Relaxed structures from a DFT study of interstitial He at the prismatic ⟨a⟩ edge dislocation in Co (P63/mmc)

They can include metastable forms and reference structures, such as a clean host or a free molecule. Learned potentials proposed many of the starting structures, and made any amorphous part.

The defect in the dipole's cell (Co648He, net moment 1072.5 μB), relaxed in RPBE with the first 410 atoms held:
649
Lattice="34.2018 0 0 1.196 26.1624 0 0 0 8.156" pbc="T T T"
Co 15.282 1.448 0.001
Co 33.582 1.363 0.001
Co 2.027 1.491 0.001
Co 4.681 1.609 0.001
Co 12.645 1.569 0.001
Co 7.336 1.68 0.001
Co 10.004 1.654 0.001
Co 32.184 3.433 0.001
Co 0.604 3.548 0.001
Co 16.681 3.523 0.001
Co 14.055 3.643 0.001
Co 3.256 3.677 0.001
Co 5.948 3.788 0.001
Co 8.689 3.794 0.001
Co 11.393 3.764 0.001
Co 20.625 5.539 0.001
Co 23.17 5.476 0.001
Co 25.712 5.454 0
Co 28.258 5.478 0
Co 30.814 5.542 0
Co 18.069 5.632 0.001
Co 33.387 5.639 0
Co 15.489 5.74 0.001
Co 1.791 5.756 0
Co 4.462 5.893 0
Co 12.86 5.859 0.001
Co 7.307 5.96 0.001
Co 10.089 5.976 0.001
Co 24.451 7.643 0
Co 26.961 7.641 0
Co 21.945 7.691 0.001
Co 29.471 7.686 0
Co 19.448 7.778 0.001
Co 31.973 7.774 0
Co 16.964 7.889 0.001
Co 34.456 7.896 0.001
Co 14.511 8.026 0.001
Co 2.693 8.055 0.001
Co 12.108 8.194 0.001
Co 5.075 8.252 0.001
Co 7.418 8.374 0.002
Co 9.756 8.363 0.001
Co 25.699 9.824 0
Co 28.177 9.848 0
Co 20.755 9.941 0.001
Co 23.222 9.857 0
Co 30.647 9.928 0
Co 33.101 10.05 0.001
Co 18.301 10.056 0.001
Co 1.332 10.203 0.001
Co 15.864 10.191 0.001
Co 13.442 10.341 0.001
Co 3.75 10.373 0.001
Co 6.172 10.517 0.001
Co 11.025 10.488 0.001
Co 8.597 10.565 0.001
Co 19.579 12.227 0.001
Co 31.811 12.207 0.001
Co 17.148 12.363 0.001
Co 34.24 12.359 0.001
Co 2.466 12.515 0.001
Co 14.72 12.501 0.001
Co 4.905 12.645 0.001
Co 12.286 12.629 0.001
Co 7.365 12.718 0.001
Co 9.833 12.71 0.001
Co 1.202 14.665 0.001
Co 15.973 14.668 0.001
Co 3.648 14.791 0.001
Co 13.531 14.785 0.001
Co 6.114 14.875 0.001
Co 8.594 14.902 0.001
Co 11.071 14.87 0.001
Co 2.369 16.935 0.001
Co 14.794 16.94 0.001
Co 4.845 17.024 0.001
Co 12.322 17.026 0.001
Co 7.337 17.072 0.001
Co 9.833 17.072 0.001
Co 3.535 19.158 0.001
Co 6.054 19.223 0.001
Co 8.577 19.248 0.001
Co 11.097 19.229 0.001
Co 13.61 19.169 0.001
Co 2.163 21.256 0.001
Co 4.732 21.344 0.001
Co 14.95 21.284 0.001
Co 7.291 21.399 0.001
Co 9.845 21.406 0.001
Co 12.396 21.365 0.001
Co 3.377 23.429 0.001
Co 5.975 23.517 0.001
Co 11.141 23.542 0.001
Co 13.726 23.47 0.001
Co 8.561 23.56 0.001
Co 1.986 25.481 0.001
Co 15.089 25.548 0.001
Co 4.62 25.599 0.001
Co 12.473 25.646 0.001
Co 7.243 25.683 0.001
Co 9.857 25.705 0.001
Co 0.731 0.806 2.04
Co 3.376 0.924 2.04
Co 13.939 0.867 2.04
Co 6.025 1.021 2.04
Co 8.662 1.047 2.04
Co 11.309 0.97 2.04
Co 30.901 2.732 2.04
Co 17.96 2.802 2.04
Co 33.513 2.845 2.04
Co 15.352 2.922 2.04
Co 1.942 2.969 2.04
Co 12.724 3.042 2.04
Co 4.597 3.087 2.04
Co 10.064 3.137 2.04
Co 7.308 3.195 2.04
Co 21.884 4.802 2.04
Co 26.988 4.764 2.04
Co 29.547 4.817 2.04
Co 19.329 4.884 2.04
Co 32.116 4.905 2.04
Co 0.498 5.011 2.04
Co 16.766 4.986 2.04
Co 3.113 5.12 2.04
Co 14.178 5.092 2.04
Co 5.794 5.2 2.04
Co 8.76 5.176 2.04
Co 11.54 5.184 2.04
Co 23.183 6.936 2.039
Co 25.704 6.915 2.039
Co 28.227 6.94 2.039
Co 20.671 6.998 2.04
Co 30.746 7.003 2.039
Co 18.172 7.089 2.04
Co 33.251 7.098 2.04
Co 1.523 7.213 2.04
Co 15.695 7.195 2.04
Co 3.937 7.349 2.04
Co 13.263 7.314 2.04
Co 10.896 7.438 2.04
Co 6.281 7.463 2.041
Co 8.582 7.479 2.041
Co 21.96 9.141 2.04
Co 24.448 9.093 2.039
Co 26.944 9.091 2.039
Co 29.437 9.137 2.039
Co 19.489 9.227 2.04
Co 31.914 9.225 2.04
Co 17.037 9.339 2.04
Co 34.367 9.346 2.04
Co 2.593 9.495 2.04
Co 14.605 9.47 2.04
Co 12.192 9.616 2.04
Co 5.001 9.655 2.04
Co 9.791 9.741 2.04
Co 7.399 9.761 2.041
Co 28.169 11.288 2.039
Co 20.752 11.383 2.04
Co 30.635 11.369 2.039
Co 18.31 11.501 2.04
Co 33.081 11.494 2.04
Co 1.31 11.644 2.04
Co 15.879 11.634 2.04
Co 3.734 11.798 2.04
Co 13.454 11.774 2.04
Co 6.161 11.919 2.04
Co 11.028 11.897 2.04
Co 8.596 11.958 2.04
Co 17.136 13.806 2.04
Co 34.246 13.8 2.04
Co 14.705 13.942 2.04
Co 2.472 13.952 2.04
Co 4.911 14.076 2.04
Co 7.362 14.142 2.04
Co 9.819 14.136 2.04
Co 12.267 14.062 2.04
Co 1.183 16.109 2.04
Co 15.982 16.112 2.04
Co 3.635 16.233 2.04
Co 13.528 16.227 2.04
Co 6.105 16.314 2.04
Co 8.584 16.34 2.04
Co 11.061 16.309 2.04
Co 2.308 18.386 2.04
Co 14.834 18.39 2.04
Co 4.811 18.475 2.04
Co 7.321 18.523 2.04
Co 9.83 18.522 2.04
Co 12.336 18.475 2.04
Co 3.465 20.619 2.04
Co 13.654 20.628 2.04
Co 6.022 20.685 2.04
Co 8.568 20.71 2.04
Co 11.11 20.689 2.04
Co 2.094 22.727 2.04
Co 4.695 22.818 2.04
Co 12.416 22.836 2.04
Co 14.999 22.752 2.04
Co 7.276 22.873 2.04
Co 9.846 22.879 2.04
Co 3.33 24.912 2.04
Co 5.953 25.005 2.04
Co 8.555 25.049 2.04
Co 11.148 25.03 2.04
Co 13.756 24.95 2.04
Co 15.282 1.448 4.079
Co 33.582 1.363 4.079
Co 2.027 1.491 4.079
Co 4.681 1.609 4.079
Co 12.645 1.569 4.079
Co 7.336 1.68 4.079
Co 10.004 1.654 4.079
Co 32.184 3.433 4.079
Co 0.604 3.548 4.078
Co 16.681 3.523 4.079
Co 14.055 3.643 4.079
Co 3.256 3.677 4.079
Co 5.948 3.788 4.079
Co 8.689 3.794 4.079
Co 11.393 3.764 4.079
Co 20.625 5.539 4.079
Co 23.17 5.476 4.079
Co 25.712 5.454 4.078
Co 28.258 5.478 4.078
Co 30.814 5.542 4.078
Co 18.069 5.632 4.079
Co 33.387 5.639 4.078
Co 15.489 5.74 4.079
Co 1.791 5.756 4.078
Co 4.462 5.893 4.078
Co 12.86 5.859 4.079
Co 7.307 5.96 4.079
Co 10.089 5.976 4.079
Co 24.451 7.643 4.078
Co 26.961 7.641 4.078
Co 21.945 7.691 4.079
Co 29.471 7.686 4.078
Co 19.448 7.778 4.079
Co 31.973 7.774 4.078
Co 16.964 7.889 4.079
Co 34.456 7.897 4.079
Co 14.511 8.026 4.079
Co 2.693 8.055 4.079
Co 12.108 8.194 4.079
Co 5.075 8.252 4.079
Co 7.418 8.374 4.08
Co 9.756 8.363 4.079
Co 25.699 9.824 4.078
Co 28.177 9.848 4.078
Co 20.755 9.941 4.079
Co 23.222 9.857 4.078
Co 30.647 9.928 4.078
Co 33.101 10.05 4.079
Co 18.301 10.056 4.079
Co 1.332 10.203 4.079
Co 15.864 10.191 4.079
Co 13.442 10.341 4.079
Co 3.75 10.373 4.079
Co 6.172 10.517 4.079
Co 11.025 10.488 4.079
Co 8.597 10.565 4.079
Co 19.579 12.227 4.079
Co 31.811 12.207 4.079
Co 17.148 12.363 4.079
Co 34.24 12.359 4.079
Co 2.466 12.515 4.079
Co 14.72 12.501 4.079
Co 4.905 12.645 4.079
Co 12.286 12.629 4.079
Co 7.365 12.718 4.079
Co 9.833 12.71 4.079
Co 1.202 14.665 4.079
Co 15.973 14.668 4.079
Co 3.648 14.791 4.079
Co 13.531 14.785 4.079
Co 6.114 14.875 4.079
Co 8.594 14.902 4.079
Co 11.071 14.87 4.079
Co 2.369 16.935 4.079
Co 14.794 16.94 4.079
Co 4.845 17.024 4.079
Co 12.322 17.026 4.079
Co 7.337 17.072 4.079
Co 9.833 17.072 4.079
Co 3.535 19.158 4.079
Co 6.054 19.223 4.079
Co 8.577 19.248 4.079
Co 11.097 19.229 4.079
Co 13.61 19.169 4.079
Co 2.163 21.256 4.079
Co 4.732 21.344 4.079
Co 14.95 21.284 4.079
Co 7.291 21.399 4.079
Co 9.845 21.406 4.079
Co 12.396 21.365 4.079
Co 3.377 23.429 4.079
Co 5.975 23.517 4.079
Co 11.141 23.542 4.079
Co 13.726 23.47 4.079
Co 8.561 23.56 4.079
Co 1.986 25.481 4.079
Co 15.089 25.548 4.079
Co 4.62 25.599 4.079
Co 12.473 25.646 4.079
Co 7.243 25.683 4.079
Co 9.857 25.705 4.079
Co 0.731 0.806 6.118
Co 3.376 0.924 6.118
Co 13.939 0.867 6.118
Co 6.025 1.021 6.118
Co 8.662 1.047 6.118
Co 11.309 0.97 6.118
Co 30.901 2.732 6.118
Co 17.96 2.802 6.118
Co 33.513 2.845 6.118
Co 15.352 2.922 6.118
Co 1.942 2.969 6.118
Co 12.724 3.042 6.118
Co 4.597 3.087 6.118
Co 10.064 3.137 6.118
Co 7.308 3.195 6.118
Co 21.884 4.802 6.118
Co 26.988 4.764 6.118
Co 29.547 4.817 6.118
Co 19.329 4.884 6.118
Co 32.116 4.905 6.118
Co 0.498 5.011 6.118
Co 16.766 4.986 6.118
Co 3.113 5.12 6.118
Co 14.178 5.092 6.118
Co 5.794 5.2 6.118
Co 8.76 5.176 6.118
Co 11.54 5.184 6.118
Co 23.183 6.936 6.117
Co 25.704 6.915 6.117
Co 28.227 6.94 6.117
Co 20.671 6.998 6.118
Co 30.746 7.003 6.117
Co 18.172 7.089 6.118
Co 33.251 7.098 6.118
Co 1.523 7.213 6.118
Co 15.695 7.195 6.118
Co 3.937 7.349 6.118
Co 13.263 7.314 6.118
Co 10.896 7.438 6.118
Co 6.281 7.463 6.119
Co 8.582 7.479 6.119
Co 21.96 9.141 6.118
Co 24.448 9.093 6.117
Co 26.944 9.091 6.117
Co 29.437 9.137 6.117
Co 19.489 9.227 6.118
Co 31.914 9.225 6.118
Co 17.037 9.339 6.118
Co 34.367 9.346 6.118
Co 2.593 9.495 6.118
Co 14.605 9.47 6.118
Co 12.192 9.616 6.118
Co 5.001 9.655 6.118
Co 9.791 9.741 6.118
Co 7.399 9.761 6.119
Co 28.169 11.288 6.117
Co 20.752 11.383 6.118
Co 30.635 11.369 6.117
Co 18.31 11.501 6.118
Co 33.081 11.494 6.118
Co 1.31 11.644 6.118
Co 15.879 11.634 6.118
Co 3.734 11.798 6.118
Co 13.454 11.774 6.118
Co 6.161 11.919 6.118
Co 11.028 11.897 6.118
Co 8.596 11.958 6.118
Co 17.136 13.806 6.118
Co 34.246 13.8 6.118
Co 14.705 13.942 6.118
Co 2.472 13.952 6.118
Co 4.911 14.076 6.118
Co 7.362 14.142 6.118
Co 9.819 14.136 6.118
Co 12.267 14.062 6.118
Co 1.183 16.109 6.118
Co 15.982 16.112 6.118
Co 3.635 16.233 6.118
Co 13.528 16.227 6.118
Co 6.105 16.314 6.118
Co 8.584 16.34 6.118
Co 11.061 16.309 6.118
Co 2.308 18.386 6.118
Co 14.834 18.39 6.118
Co 4.811 18.475 6.118
Co 7.321 18.523 6.118
Co 9.83 18.522 6.118
Co 12.336 18.475 6.118
Co 3.465 20.619 6.118
Co 13.654 20.628 6.118
Co 6.022 20.685 6.118
Co 8.568 20.71 6.118
Co 11.11 20.689 6.118
Co 2.094 22.727 6.118
Co 4.695 22.818 6.118
Co 12.416 22.836 6.118
Co 14.999 22.752 6.118
Co 7.276 22.873 6.118
Co 9.846 22.879 6.118
Co 3.33 24.912 6.118
Co 5.953 25.005 6.118
Co 8.555 25.049 6.118
Co 11.148 25.03 6.118
Co 13.756 24.95 6.118
Co 23.138 1.109 0.003
Co 25.719 1.091 0
Co 20.522 1.212 0.002
Co 28.324 1.156 0.004
Co 17.903 1.33 0.001
Co 30.955 1.261 0.003
Co 21.87 3.322 0.002
Co 24.434 3.276 0.002
Co 26.997 3.285 0.002
Co 29.58 3.344 0.002
Co 19.282 3.414 0.002
Co 24.468 12.034 0.004
Co 26.922 12.027 0.003
Co 22.017 12.098 0.003
Co 29.37 12.093 0.001
Co 25.691 14.221 0.009
Co 23.251 14.256 0.009
Co 28.117 14.261 0.003
Co 20.826 14.38 0.001
Co 18.402 14.527 0.001
Co 32.973 14.508 0
Co 24.471 16.394 0.016
Co 26.881 16.46 0.029
Co 19.665 16.685 0.001
Co 17.24 16.823 0
Co 34.12 16.803 0
Co 25.633 18.599 0.019
Co 30.371 18.794 0.004
Co 1.041 19.057 0
Co 16.097 19.078 0.001
Co 22.554 20.943 0.009
Co 31.28 21.038 0.004
Co 20.026 21.073 0.001
Co 17.482 21.189 0.001
Co 33.822 21.152 0
Co 24.205 22.94 0.047
Co 27.023 22.917 0.013
Co 29.76 23.118 0.016
Co 18.898 23.259 0.001
Co 34.977 23.325 0.001
Co 16.308 23.375 0.001
Co 25.63 25.048 0.004
Co 28.261 25.124 0.003
Co 22.967 25.16 0.002
Co 20.324 25.308 0.002
Co 30.931 25.264 0.003
Co 17.701 25.434 0.001
Co 33.56 25.369 0.002
Co 23.325 18.674 0.051
Co 26.66 20.591 0.863
Co 24.154 20.237 1.92
Co 24.429 0.424 2.043
Co 21.797 0.52 2.035
Co 27.034 0.455 2.043
Co 19.182 0.627 2.039
Co 29.66 0.566 2.04
Co 16.563 0.748 2.039
Co 32.294 0.685 2.039
Co 23.142 2.608 2.039
Co 25.718 2.587 2.04
Co 28.298 2.64 2.041
Co 20.554 2.7 2.039
Co 24.436 4.751 2.039
Co 23.217 11.3 2.041
Co 25.691 11.269 2.041
Co 22 13.536 2.043
Co 24.459 13.471 2.044
Co 26.917 13.46 2.042
Co 29.367 13.529 2.04
Co 31.814 13.641 2.038
Co 19.562 13.661 2.041
Co 25.7 15.649 2.049
Co 28.095 15.689 2.047
Co 20.831 15.814 2.04
Co 30.535 15.78 2.033
Co 32.955 15.946 2.037
Co 18.411 15.97 2.039
Co 22.137 17.943 2.045
Co 29.222 17.886 2.01
Co 26.867 18.039 2.048
Co 19.743 18.13 2.038
Co 31.614 18.086 2.034
Co 17.301 18.27 2.039
Co 34.044 18.25 2.037
Co 29.916 20.232 2.017
Co 21.329 20.27 2.033
Co 18.743 20.414 2.036
Co 32.549 20.377 2.03
Co 16.193 20.531 2.039
Co 35.116 20.512 2.038
Co 28.379 22.3 2.024
Co 22.813 22.394 2.036
Co 20.187 22.521 2.038
Co 31.07 22.472 2.04
Co 17.581 22.645 2.039
Co 33.693 22.608 2.038
Co 24.24 24.516 2.031
Co 29.615 24.543 2.036
Co 21.605 24.602 2.04
Co 18.982 24.725 2.038
Co 32.264 24.672 2.039
Co 16.366 24.847 2.04
Co 34.901 24.8 2.039
Co 23.254 15.681 2.051
Co 24.527 17.815 2.07
Co 25.519 22.381 2.104
Co 26.961 24.434 2.057
Co 26.896 20.448 3.071
Co 23.37 18.732 4.018
Co 22.553 20.983 4.037
Co 23.137 1.12 4.08
Co 25.721 1.091 4.082
Co 20.511 1.235 4.079
Co 28.321 1.151 4.078
Co 17.899 1.336 4.079
Co 30.956 1.263 4.078
Co 21.869 3.328 4.079
Co 24.435 3.277 4.079
Co 26.997 3.285 4.079
Co 29.579 3.343 4.078
Co 19.279 3.422 4.079
Co 24.468 12.036 4.08
Co 26.921 12.028 4.079
Co 22.018 12.102 4.08
Co 29.37 12.091 4.078
Co 25.691 14.225 4.084
Co 23.256 14.266 4.083
Co 28.117 14.26 4.08
Co 20.83 14.387 4.08
Co 30.551 14.353 4.076
Co 18.404 14.529 4.078
Co 32.974 14.506 4.078
Co 24.484 16.428 4.093
Co 22.084 16.544 4.083
Co 26.882 16.461 4.068
Co 29.299 16.485 4.076
Co 19.671 16.689 4.076
Co 31.7 16.651 4.076
Co 17.242 16.823 4.078
Co 34.124 16.802 4.077
Co 28.071 18.636 4.103
Co 20.984 18.842 4.082
Co 30.391 18.793 4.052
Co 32.797 18.932 4.077
Co 18.56 18.968 4.077
Co 1.045 19.056 4.078
Co 16.098 19.078 4.077
Co 28.898 20.979 4.14
Co 31.323 21.038 4.062
Co 20.014 21.081 4.066
Co 17.481 21.189 4.075
Co 33.834 21.153 4.075
Co 27.001 22.799 4.1
Co 24.078 23.109 4.073
Co 29.769 23.14 4.061
Co 21.485 23.159 4.082
Co 32.381 23.22 4.08
Co 18.892 23.265 4.077
Co 34.98 23.327 4.078
Co 16.307 23.375 4.078
Co 25.626 25.056 4.081
Co 28.25 25.101 4.079
Co 22.925 25.234 4.08
Co 20.309 25.325 4.079
Co 30.936 25.27 4.077
Co 17.698 25.438 4.079
Co 33.563 25.373 4.078
Co 25.684 18.687 4.202
Co 25.008 20.992 4.306
Co 27.276 20.271 5.766
Co 24.421 0.44 6.119
Co 21.792 0.525 6.125
Co 27.049 0.481 6.118
Co 19.182 0.627 6.119
Co 29.672 0.579 6.119
Co 16.562 0.749 6.118
Co 32.297 0.687 6.119
Co 23.14 2.612 6.119
Co 25.716 2.593 6.119
Co 28.302 2.647 6.118
Co 20.552 2.702 6.12
Co 24.435 4.753 6.118
Co 23.216 11.297 6.119
Co 25.691 11.265 6.118
Co 21.997 13.53 6.12
Co 24.455 13.461 6.122
Co 26.917 13.451 6.12
Co 29.37 13.523 6.117
Co 31.815 13.64 6.117
Co 19.561 13.661 6.117
Co 25.689 15.615 6.125
Co 23.243 15.668 6.125
Co 28.098 15.668 6.118
Co 20.825 15.817 6.116
Co 30.538 15.779 6.116
Co 32.957 15.946 6.116
Co 18.408 15.968 6.117
Co 24.496 17.776 6.145
Co 26.86 17.842 6.149
Co 29.234 17.899 6.119
Co 22.136 17.963 6.106
Co 19.733 18.131 6.113
Co 31.619 18.09 6.11
Co 34.049 18.249 6.117
Co 17.295 18.269 6.116
Co 23.652 20.022 6.089
Co 30.025 20.204 6.116
Co 21.245 20.298 6.104
Co 18.715 20.418 6.114
Co 32.57 20.385 6.117
Co 16.188 20.532 6.117
Co 35.121 20.512 6.118
Co 22.839 22.388 6.123
Co 28.44 22.433 6.127
Co 20.173 22.531 6.117
Co 25.604 22.544 6.109
Co 31.077 22.481 6.112
Co 17.574 22.649 6.117
Co 33.699 22.611 6.117
Co 24.226 24.521 6.139
Co 26.989 24.492 6.11
Co 21.603 24.599 6.117
Co 29.65 24.581 6.121
Co 18.977 24.73 6.119
Co 32.274 24.679 6.118
Co 16.364 24.848 6.118
Co 34.903 24.801 6.118
He 25.303 20.686 7.219
Co 28.764 20.965 8.022
Co 22.072 16.527 8.15
Co 29.284 16.502 8.146
Co 28.011 18.729 8.091
Co 20.974 18.83 8.143
Co 32.784 18.933 8.15
Co 21.509 23.132 8.15
Co 30.548 14.358 8.155
Co 31.694 16.655 8.152
Co 18.558 18.967 8.154
Co 32.372 23.213 8.154
